First-principles data

r²SCAN predicts that the (C_As + C_As) complex in c-AsB (charge 0, Cs symmetry, local vibrational mode: the 3rd highest of 12 found about its light atoms) (remark: the structure may be metastable in r2SCAN; a nearby empty level may soften the modes too much; further local modes may be missing) has an isotope shift of the harmonic wavenumber (¹³C in place of ¹²C at both of the defect's C) of -20.2 cm-1.
r²SCAN predicts that the (v_As + H_i) complex in CuAu-type In0.5Ga0.5As (In and Ga in alternate (001) planes (the real alloy is mostly random), charge +2, C2v symmetry, local vibrational mode: the highest of 3, an asymmetric In-H-In stretch) (remark: the structure may be metastable in r2SCAN; rough, as the stretch pulls hard on its neighbours) has an isotope shift of the harmonic wavenumber (D in place of the defect's H) of -275.8 cm-1 and a harmonic H/D wavenumber ratio (D in place of the defect's H) of 1.411.
r²SCAN gives the (Hf_Al + H_i) complex in theta-Al2O3 (charge -1, Cs symmetry, local vibrational mode: the highest of 3) an isotope shift of the harmonic wavenumber (D in place of the defect's H) of -482.2 cm-1 and a harmonic H/D wavenumber ratio (D in place of the defect's H) of 1.389.
r²SCAN gives the (N_O + Si_Y) complex in cubic O3Y2 (charge +1, C1 symmetry, local vibrational mode: the 4th highest of 5) (remark: its lab check passed, but had no case like this) an isotope shift of the harmonic wavenumber (³⁰Si in place of ²⁸Si at the defect's Si) of -3.0 cm-1, an isotope shift of the harmonic wavenumber (¹⁵N in place of ¹⁴N at the defect's N) of -9.9 cm-1 and an isotope shift of the harmonic wavenumber (¹⁸O in place of ¹⁶O at an O 1.69 Å from the defect's Si) of -15.2 cm-1.